r2SCAN shifted to the HSE06 gap run on K2PdF6 (potassium hexafluoropalladate(IV)) in P-3m1 finished: refractive index at long wavelengths = 1.63, electronic permittivity = 2.66, refractive index at 589 nm = 1.66, birefringence at long wavelengths = 0.045, birefringence at 589 nm = 0.049, Abbe number = 34
r2SCAN shifted to the HSE06 gap run on SrZnAsH in P4/nmm finished: refractive index at long wavelengths = 2.83, electronic permittivity = 8.01, refractive index at 589 nm = 3.15, birefringence at long wavelengths = 0.088, birefringence at 589 nm = 0.115, onset of direct absorption at 1 per μm = 2.68 eV
r2SCAN+rVV10 shifted to the HSE06 gap run on ErI2Br in C2/m finished: refractive index at long wavelengths = 2.01, electronic permittivity = 4.03, refractive index at 589 nm = 2.08, birefringence at long wavelengths = 0.070, birefringence at 589 nm = 0.087, Abbe number = 19
r2SCAN shifted to the HSE06 gap run on CaBi2F8 in I4/mmm finished: refractive index at long wavelengths = 1.67, electronic permittivity = 2.79, refractive index at 589 nm = 1.69, birefringence at long wavelengths = 0.026, birefringence at 589 nm = 0.028, Abbe number = 42
r2SCAN shifted to the HSE06 gap run on CsMoSbO6 in Ima2 finished: refractive index at long wavelengths = 2.06, electronic permittivity = 4.25, refractive index at 589 nm = 2.14, birefringence at long wavelengths = 0.060, birefringence at 589 nm = 0.082, Abbe number = 18
r2SCAN+rVV10 shifted to the HSE06 gap run on Na8SnSb4 in Fd-3m finished: refractive index at long wavelengths = 2.78, electronic permittivity = 7.74, refractive index at 589 nm = 3.21, onset of direct absorption at 1 per μm = 0.83 eV, calculated onset above band gap = 0.04 eV, onset of direct absorption at 10 per μm = 2.30 eV
r2SCAN shifted to the HSE06 gap run on MgIn2O4 in Cm finished: refractive index at long wavelengths = 1.91, electronic permittivity = 3.66, refractive index at 589 nm = 1.97, birefringence at long wavelengths = 0.037, birefringence at 589 nm = 0.040, Abbe number = 20
r2SCAN+U shifted to the HSE06 gap run on YMnO3 (yttrium manganite) in P6_3cm finished: refractive index at long wavelengths = 2.07, electronic permittivity = 4.30, refractive index at 589 nm = 2.18, birefringence at long wavelengths = 0.086, birefringence at 589 nm = 0.038, onset of direct absorption at 1 per μm = 2.59 eV; vs measured: refractive index 4 (hexagonal, far infrared, 15 to 50 cm-1, far-infrared transmission)
r2SCAN shifted to the HSE06 gap run on La2BeGa2O7 in P-42_1m finished: refractive index at long wavelengths = 1.88, electronic permittivity = 3.52, refractive index at 589 nm = 1.90, birefringence at long wavelengths = 0.018, birefringence at 589 nm = 0.018, Abbe number = 44
r2SCAN+U shifted to the HSE06 gap run on CoFeCrO4 in P4_122 finished: refractive index at long wavelengths = 2.16, electronic permittivity = 4.67, refractive index at 589 nm = 2.25, birefringence at long wavelengths = 0.018, birefringence at 589 nm = 0.026, Abbe number = 17
r2SCAN shifted to the HSE06 gap run on Cs4LiPu3O12 in Fmm2 finished: refractive index at long wavelengths = 2.14, electronic permittivity = 4.56, refractive index at 589 nm = 2.34, birefringence at long wavelengths = 0.046, birefringence at 589 nm = 0.078, onset of direct absorption at 1 per μm = 2.34 eV
r2SCAN shifted to the HSE06 gap run on CsTm(SeO3)Cl2 in P2_1/c finished: refractive index at long wavelengths = 1.67, electronic permittivity = 2.80, refractive index at 589 nm = 1.69, birefringence at long wavelengths = 0.053, birefringence at 589 nm = 0.057, Abbe number = 45